DFT results

Ag1 Hf2 O6 Sb1 (R3) / TPSS (remark: doubtful: it includes the strain energy of another functional's geometry) / formation energy: -2.37 eV/atom